Computed values

1. reaction Co(acac)3(g) + 3/2 Al(CH3)2Cl(g) → CoAl(s) + 1/2 AlCl3(g) + 9/2 C2H4(g) + 6 CO(g) + 3 CH4(g), acac: acetylacetonate: ωB97M-V with measured sublimation enthalpies and rev-vdW-DF2's formation energy of the solid (remark: this method missed its lab check) reaction enthalpy at 298 K 5.08 eV
2. a single Nb adatom at an A step (with a square microfacet) of Ag(111): transition-state theory on RPBE with r²SCAN+rVV10's prefactor (remark: the same calculation in r2SCAN+rVV10 missed its lab check on barriers; the adatom is metastable, as it's lower once it enters or rearranges the surface) rate per path of hopping along the step's foot (25 °C) 8e+06 s⁻¹, rate per path of hopping along the step's foot (100 °C) 1e+08 s⁻¹, rate per path of hopping along the step's foot (250 °C) 1.9e+09 s⁻¹, rate per path of hopping along the step's foot (400 °C) 9.3e+09 s⁻¹
3. cassiterite (SnO₂), Tc on the Sn site (Tc_Sn), charge +2, spin 1/2, about D2h symmetry, nucleus: Tc with 6 O at 1.89 to 1.93 Å, part of the defect and with the most spin: HSE (remark: not checked against measurements) quadrupole coupling eQVzz/h of ⁹⁹Tc -27.7 MHz, field-gradient asymmetry η 0.89
4. Co (P63/mmc), step along [-12-10] on the (10-10) surface, unreconstructed, terrace ending in a close pair of planes, one layer high, from the vicinal (40-41) surface with terraces 15.8 Å wide, lowest-energy edge termination in PBEsol, whose least coordinated atom is Co with 8 neighbours: GGA-PBEsol lowering of the step energy by relaxation (per period) 11 meV, number of missing neighbours per period (within 2.92 Å, beyond the terraces') 1, step period 2.45 Å, step height 2.13 Å
5. La+Ta co-substituted HfO₂ with the tetragonal P42/nmc structure (cation-site fractions: 6.25% La, 6.25% Ta), epitaxially strained to the (001) plane of the polar phase at -2% biaxial strain, in its own lowest-energy orientation, single Hf₂₈La₂Ta₂O₆₄ SQS: r²SCAN+rVV10 (remark: this method missed its lab check; the tetragonal cell is distorted, and is tetragonal only on average) energy relative to the polar Pca21 film 23.9 meV per formula unit
6. orthorhombic Mo₂C (Pbcn, #60), Os on the Mo site (Os_Mo), element-rich limits at μi = μi(pure element) or where a vacancy formation energy reaches zero, other compounds neglected: PBEsol on r²SCAN geometries (remark: not checked against measurements) solution energy (Mo-rich, Os from bulk Os) 1.19 eV, solution energy (C-rich, Os from bulk Os) 0.89 eV
7. regular Si-Si bond with 2 added Cl atoms near the SiO₂/Si(001) interface, model 2, at a depth of 1.9 Å in the Si from interface 1: HISS (remark: one site in one model; its depth differs with its charge; not checked against measurements) binding energy (positive if bound) relative to 2 free Cl atoms (charge 0 before and after) 4.06 eV, binding energy (positive if bound) relative to 2 free Cl atoms (Fermi level at the VBM of Si) 4.06 eV, binding energy (positive if bound) relative to 2 free Cl atoms (Fermi level at mid-gap of Si) 4.06 eV, binding energy (positive if bound) relative to 2 free Cl atoms (Fermi level at the CBM of Si) 4.06 eV
8. N diffusion in bulk hcp Ti: GGA-PBEsol (remark: the same calculation in r2SCAN missed its lab check) energy of the substitutional N above the most stable state of N there 2.77 eV, energy of the interstitial N above the most stable state of N there 0.00 eV
9. AlN(10-10), with one NH2 on each top Al and one H on each top N, etch step *NH + HI(g) → I (held as an anion, near the surface but with no covalent bond to it) + *NH-H (HI splitting its H-I bond), 0.93 nm² cell: r²SCAN+rVV10 (remark: other bonds change too) zero-point correction to the reaction energy (from the separated reactants to the product) 0.19 eV
10. gas-phase formation of Ta(NH₂)₃F₂ and HF from Ta(NH₂)₂F₃ and NH₃ by protonolysis: r²SCAN-D4//ωB97X-D3(BJ) (remark: the same calculation in ωB97M-V missed its lab check on activation energies; the saddle lies below the separated products) activation enthalpy at 298 K (from separated reactants, singlet path) 53.4 kJ/mol
11. β-Si₃N₄ (P6₃/m, #176), Hf–O defect pair (Hf_Si–Oᵢ), total magnetization (μB): 1 for q = -1, 0 for q = -2, metastable minimum for q = -1: DD-r²SCAN (remark: one charge is never the lowest (negative U); such values missed their lab check) emission width at 0 K (electron capture at charge -1) 0.65 eV, emission width at 0 K (hole capture at charge -2) 0.62 eV
12. α-cristobalite SiO₂(101) surface with 4.9 single silanol groups/nm², reaction Al-O-H* + Zr(NMe2)4 → Al-O-Zr(NMe2)3* + HNMe2 (next cycle's ligand exchange; following O-H* + AlMe3 → O-AlMe2* + CH4 and then O-AlMe2* + H2O → O-AlMe(OH)* + CH4 and then O-AlMe(OH)* + H2O → O-Al(OH)2* + CH4; the grafted Al is bonded to one O and one OH of the surface), 1.63 nm² surface cell: r²SCAN+rVV10 (remark: not checked against measurements; includes a rearrangement of the surface; the starting surface has a lower form) adsorption energy before reaction (negative if bound) -2.27 eV